Simulation summary

Crystal & Symmetry & Method & Result \\
\hline
NaLiTaNbO6 & R3 & DFT-r2SCAN & isotropic shear modulus μ (Hill approximation) 41.32 GPa; aggregate Young's modulus Y (VRH) 107.2 GPa; C11 222.8 GPa; C12 116.4 GPa; C13 24.19 GPa; C33 108.5 GPa \\
ordered Ta0.5Nb0.5Al3 & No. 12 & PET-OMat-S (machine-learned potential) & isotropic shear modulus μ (Hill approximation) 91.82 GPa; aggregate Young's modulus Y (VRH) 221.8 GPa; ν (Hill average) 0.208; polycrystalline longitudinal sound velocity 6.638 km s⁻¹; polycrystalline transverse sound velocity 4.032 km s⁻¹; θ_D from elastic constants 526.2 K \\
YAl3N4 & No. 65 & DFT-PBE & isotropic shear modulus μ (Hill approximation) 136.2 GPa; aggregate Young's modulus Y (VRH) 335.7 GPa; ν (Hill average) 0.232; polycrystalline longitudinal sound velocity 9.194 km s⁻¹; polycrystalline transverse sound velocity 5.430 km s⁻¹; θ_D from elastic constants 827.3 K \\
Ga3Al3N4P2 & No. 8 & PET-OMat-S (machine-learned potential) & isotropic shear modulus μ (Hill approximation) 71.58 GPa; aggregate Young's modulus Y (VRH) 180.5 GPa; ν (Hill average) 0.261; Vickers hardness H_V from an empirical formula 10.81 GPa \\